Calculated properties

gaseous SnMe2(OMe), name: methoxodimethyltin by ωB97M-V without VV10//ωB97X-D3(BJ) → μ$_{tot}$ 1.70 D